First-principles data

- HfO6Pb2Ti (I4mm), substitutional Bi impurity at the Pb site (Bi_{Pb}), with 12.5% bismuth: GGA-PBE (remark: doubtful: the moment doesn't fit the electron count, so bands are partly filled on this k-mesh) net spin moment of the cell 0.704 μB, largest spin moment on one atom 0.194 μB
- AlAsIn5NSb4 (Pm): r²SCAN volume 29 Å³/atom
- Al4PSb3 (Pmm2): GGA-PBEsol density 3.902 g/cm³, mean distance to the nearest neighbour 2.526 Å, lattice constant a 4.234 Å, lattice constant b 8.484 Å, lattice constant c 5.972 Å, mean distance from Sb to its 4 nearest neighbours 2.653 Å
- V2CN (P4/mmm): r²SCAN density of states within about 0.4 eV of the Fermi level 0.659 states/eV per atom
- (11-20)-oriented NiAs-type nickel bismuthide surface, d_slab = 6.2 Å: GGA-PBEsol mean distance to the nearest neighbour 2.614 Å, distance between the film's outermost nuclei 4.160 Å, shortest distance between two atoms 2.580 Å
- (0001)-oriented ilmenite cadmium metastannate surface (R-3), d_slab = 20.0 Å: LDA computed band gap 1.4 eV; vs measured: bulk CdSnO3 (ilmenite, R-3): band gap = 3.07 eV
- Al2GaIn3N6 (P3m1), neutral F at an interstitial site (F_{i}), 36-atom supercell, elemental reference states: SevenNet-l3i5 (machine-learned potential) defect formation energy -1.7 eV
- CrMo3FeCoB4 (Pm): SevenNet-l3i5 (machine-learned potential) volume 10 Å³/atom
- In (Im-3m): PBE+D3 density of states within about 0.2 eV of the Fermi level 0.469 states/eV per atom, mean Fermi velocity 14.71 10⁵ m/s
- KNa2S4Sb (I-42m): GGA-PBE computed smallest direct gap 2.020 eV
- C8MoNbTa2Ti4 (Pm): GGA-PBEsol computed band gap 0.0 eV
- ringwoodite (dimagnesium silicate), neutral vacant Si site (Va_{Si}), calculated in a cell of 28 atoms: PBEsol+D3 computed widest gap near the Fermi level 2.661 eV, computed gap between filled and empty levels 2.661 eV; vs measured: undoped Mg2SiO4 (forsterite, Pnma): band gap = 7.8 eV
- L10 MnGa (P4/mmm): GGA-PBE volume 13 Å³/atom
- aluminum(III) oxide (Al2O3), (100)-oriented slab, roughly 12 Å in thickness, outermost Al sites occupied by Sc: GGA-PBE ionization energy 6.6 eV
- Ge7Sn (Amm2): GGA-PBE density of states within about 0.4 eV of the Fermi level 0.080 states/eV per atom
- MgCd2ZnS4 (P3m1), (11-20) surface, 10.0 Å film: HSE06@PBE electron affinity 3.6 eV
- niobium(IV) selenide (NbSe2) (P6_3/mmc), two-dimensional crystal, thickness of 2 layers: PBE+D3(BJ) cleavage energy 0.6 J/m2
- HfO12Pb4Ti2Zr (I4mm): GGA-PBE mean electron mass 0.82 m_e
- Pb3SSeTe (P3m1), (11-20) surface, 8.7 Å film: GGA-PBEsol mean distance to the nearest neighbour 2.822 Å, distance between the film's outermost nuclei 6.934 Å, shortest distance between two atoms 2.729 Å
- Hf2SSe3 (Pm), sheet, 3 layers: MACE-MPA-0+D3(BJ) (machine-learned potential) cleavage energy 0.5 J/m2
- (001)-oriented GeNi2Si surface (P2_1), d_slab = 13.8 Å: GGA-PBE work function 4.6 eV
- Hf3N8Si3 (C2): GGA-PBEsol mean electron mass 0.63 m_e
- In2Ga3N2As3 (Imm2), (100) surface, 5.8 Å film: GGA-PBE work function 4.5 eV
- (100)-oriented AlCu3In2O6 surface (C2/m), d_slab = 15.2 Å: RPBE (remark: doubtful: it includes the strain energy of another functional's geometry) surface energy 1.0 J/m2
- AlIn2O6Y (R3): SevenNet-0 (machine-learned potential) elastic constant C44 64.35 GPa, highest zone-centre vibration of the computed cell 601.9 cm⁻¹, energy of mixing from Y3AlO6 and In3AlO6 in the R3 structure 7.736 meV/atom, Poisson's ratio (Hill average) 0.323, longitudinal speed of sound in a polycrystal 6.469 km/s, transverse speed of sound in a polycrystal 3.305 km/s
- Y2TaNbO8 (P1): HSE06@PBE computed band gap 4.7 eV
- Cd2ZnTe3 (I-4m2), (100) surface, 6.9 Å film: GGA-PBE ionization energy 5.2 eV
- Ge5Si3 (P1), neutral Si vacancy (site 1 of 6), 32-atom cell, Si-rich: SevenNet-l3i5 (machine-learned potential) defect formation energy 1.6 eV
- PtS2Se2Sn (Pm), two-dimensional crystal, thickness of 2 layers: HSE06@PBE (remark: doubtful) ionization energy 6.5 eV
- CuPt-type As2GaIn, neutral In self-interstitial (In_{i}), 28-atom supercell, elemental reference states: LDA (remark: doubtful: it includes the strain energy of another functional's geometry) defect formation energy 2.6 eV
- (11-20)-oriented HfMoN2 surface (P-6m2), d_slab = 3.6 Å: AM05 work function 2.8 eV
- nickelous oxide (NiO) (R-3m), substitutional Sb impurity at the Ni site (Sb_{Ni}), substitution level 1/14: PBE+U (remark: doubtful: the moment doesn't fit the electron count, so bands are partly filled on this k-mesh) net spin moment of the cell 1.23 μB, largest spin moment on one atom 1.666 μB